Calculated properties

Within r2SCAN on r2SCAN+rVV10 geometries, Br-doped 2H-MoSe2 (P63/mmc) with 1.56% of Se sites substituted (5.0×10²⁰ cm⁻³) (layered bulk, periodic dopants (q = 0), undoped r2SCAN+rVV10 cell, w/o SOC) (remark: the same calculation in HSE06 missed its lab check; the sampled k-points may miss some valleys) is found to have an optical effective mass m*_opt of the dopant-free host with as many extra electrons and a uniform neutralizing background of 0.666 m0 and an unscreened ħω_p (undoped host, same electron count, jellium background) of 1.02 eV.
Within LAK on r2SCAN geometries, As-doped 4H-SiC (P6₃mc, 1.0×10²¹ cm⁻³, 2.08% of Si sites substituted) (neutral dopant in a periodic supercell, quasi-cubic site with 4 C neighbors, undoped r2SCAN lattice parameters, 3m site symmetry, without SOC) (remark: the same calculation in HSE06 missed its lab check; another form is close in energy, and other methods may prefer it) is found to have a Drude effective mass of the dopant-free host with as many conduction electrons, modelled with rigid bands of 0.443 m0 and an unscreened plasma energy of the undoped host in the rigid-band approximation at the same electron concentration of 1.77 eV.
3C-SiC (F-43m) with Ga on 3.12% of the Si sites (1.5×10²¹ cm⁻³) (periodic array of neutral dopants, at the undoped r2SCAN lattice, no spin-orbit coupling) was studied in r2SCAN (remark: the same calculation in HSE06 missed its lab check), where its optical effective mass of the undoped host at the same hole concentration in the rigid-band approximation equals 0.711 m0 and its ħω_p (unscreened, undoped host in the RBA, equal hole density) equals 1.71 eV.
SiC (polytype 3C, space group F-43m, dopant As, C-site dopant occupancy 3.7%, concentration 1.8×10²¹ cm⁻³) (periodically repeated neutral dopants, lattice constants fixed at the undoped r2SCAN values, no SOC) was studied in r2SCAN (remark: the same calculation in HSE06 missed its lab check), where its Drude effective mass of the dopant-free host with as many conduction electrons, modelled with rigid bands equals 0.381 m0 and its unscreened plasma energy of the undoped host in the rigid-band approximation at the same electron concentration equals 2.55 eV.
0.463 at.% In-substituted Si (Fd-3m, impurity density 2.3×10²⁰ cm⁻³) (periodically repeated neutral dopants, lattice constants fixed at the undoped r2SCAN values, no SOC) was studied in r2SCAN (remark: the same calculation in HSE06 missed its lab check), where its optical effective mass of the undoped host at the same hole concentration in the rigid-band approximation equals 0.333 m0 and its ħω_p (unscreened, undoped host in the RBA, equal hole density) equals 0.975 eV.
heavily antimony-doped silicon (Fd-3m, 3.12% of sites substituted, 1.5×10²¹ cm⁻³) (periodically repeated neutral dopants, lattice constants fixed at the undoped r2SCAN values, no SOC) was studied in r2SCAN (remark: the same calculation in HSE06 missed its lab check), where its Drude effective mass of the dopant-free host with as many conduction electrons, modelled with rigid bands equals 0.369 m0 and its unscreened plasma energy of the undoped host in the rigid-band approximation at the same electron concentration equals 2.41 eV.
Within LAK on r2SCAN geometries, 3C-SiC (F-43m) with Ga on 0.926% of the Si sites (4.5×10²⁰ cm⁻³) (periodic array of neutral dopants, at the undoped r2SCAN lattice, no spin-orbit coupling) (remark: the same calculation in HSE06 missed its lab check) is found to have an optical effective mass of the undoped host at the same hole concentration in the rigid-band approximation of 0.686 m0 and a ħω_p (unscreened, undoped host in the RBA, equal hole density) of 0.949 eV.
Within r2SCAN, SiC (polytype 3C, space group F-43m, dopant N, C-site dopant occupancy 3.12%, concentration 1.5×10²¹ cm⁻³) (periodically repeated neutral dopants, lattice constants fixed at the undoped r2SCAN values, no SOC) (remark: the same calculation in HSE06 missed its lab check) is found to have a Drude effective mass of the dopant-free host with as many conduction electrons, modelled with rigid bands of 0.372 m0 and an unscreened plasma energy of the undoped host in the rigid-band approximation at the same electron concentration of 2.37 eV.
As-doped 4H-SiC (P6₃mc, 1.3×10²¹ cm⁻³, 2.78% of Si sites substituted) (neutral dopant in a periodic supercell, quasi-cubic site with 4 C neighbors, undoped r2SCAN lattice parameters, 3m site symmetry, without SOC) was studied in TASK on r2SCAN geometries (remark: the same calculation in HSE06 missed its lab check; another form is close in energy, and other methods may prefer it), where its Drude effective mass of the dopant-free host with as many conduction electrons, modelled with rigid bands equals 0.428 m0 and its unscreened plasma energy of the undoped host in the rigid-band approximation at the same electron concentration equals 2.08 eV.
Within LAK on r2SCAN geometries, Ga-doped SiGe (F-43m, 8.7×10²⁰ cm⁻³, 3.7% of Si sites substituted) (atomically ordered alloy, neutral dopants on a regular lattice, r2SCAN cell of the dopant-free crystal, SOC off) (remark: the same calculation in HSE06 missed its lab check) is found to have an optical effective mass of the undoped host at the same hole concentration in the rigid-band approximation of 0.342 m0 and a ħω_p (unscreened, undoped host in the RBA, equal hole density) of 1.87 eV.
Within HSE06 on r2SCAN geometries, Bi-doped Si3Ge (P-4m2, 2.08% of Si sites substituted, 7.5×10²⁰ cm⁻³) (ordered alloy, periodic array of neutral dopants, site beside 2 Si and 2 Ge, at the undoped r2SCAN lattice, site symmetry mm2, no spin-orbit coupling) (remark: this method missed its lab check; another form is close in energy, and other methods may prefer it; the sampled k-points may miss some valleys) is found to have an optical effective mass m*_opt of the dopant-free host with as many extra electrons and a uniform neutralizing background of 0.428 m0 and an unscreened ħω_p (undoped host, same electron count, jellium background) of 1.56 eV.
Within TASK on r2SCAN geometries, Si3Ge (P-4m2) with P on 3.12% of the Ge sites (3.8×10²⁰ cm⁻³) (ordered alloy, periodic array of neutral dopants, at the undoped r2SCAN lattice, no spin-orbit coupling) (remark: the same calculation in HSE06 missed its lab check) is found to have a Drude effective mass of the dopant-free host with as many conduction electrons, modelled with rigid bands of 0.433 m0 and an unscreened plasma energy of the undoped host in the rigid-band approximation at the same electron concentration of 1.10 eV.
Within LAK on r2SCAN geometries, 1.85 at.% Sb-substituted Si (Fd-3m, impurity density 9.2×10²⁰ cm⁻³) (periodically repeated neutral dopants, lattice constants fixed at the undoped r2SCAN values, no SOC) (remark: the same calculation in HSE06 missed its lab check) is found to have a Drude effective mass of the dopant-free host with as many conduction electrons, modelled with rigid bands of 0.380 m0 and an unscreened plasma energy of the undoped host in the rigid-band approximation at the same electron concentration of 1.83 eV.
the 2H polytype of WSe2 (P63/mmc) with tantalum replacing 12.5% of the tungsten (2.0×10²¹ dopant atoms per cm³) (layered bulk, periodic dopants (q = 0), undoped r2SCAN+rVV10 cell, w/o SOC) was studied in TASK on r2SCAN+rVV10 geometries (remark: the same calculation in HSE06 missed its lab check; the sampled k-points may miss some valleys), where its optical effective mass of the undoped host with the same number of holes in a jellium background equals 0.873 m0 and its unscreened plasmon energy of the undoped host at matched hole density in a homogeneous neutralizing background equals 1.78 eV.
Within LAK on r2SCAN geometries, As-doped Si3Ge (P-4m2, 0.694% of Si sites substituted, 2.5×10²⁰ cm⁻³) (ordered alloy, periodic array of neutral dopants, site beside 2 Si and 2 Ge, at the undoped r2SCAN lattice, site symmetry mm2, no spin-orbit coupling) (remark: the same calculation in HSE06 missed its lab check; another form is close in energy, and other methods may prefer it) is found to have a Drude effective mass of the dopant-free host with as many conduction electrons, modelled with rigid bands of 0.450 m0 and an unscreened plasma energy of the undoped host in the rigid-band approximation at the same electron concentration of 0.877 eV.
Within TASK on r2SCAN geometries, SiC (polytype 3C, space group F-43m, dopant Bi, C-site dopant occupancy 3.12%, concentration 1.5×10²¹ cm⁻³) (periodically repeated neutral dopants, lattice constants fixed at the undoped r2SCAN values, no SOC) (remark: the same calculation in HSE06 missed its lab check) is found to have a Drude effective mass of the dopant-free host with as many conduction electrons, modelled with rigid bands of 0.348 m0 and an unscreened plasma energy of the undoped host in the rigid-band approximation at the same electron concentration of 2.45 eV.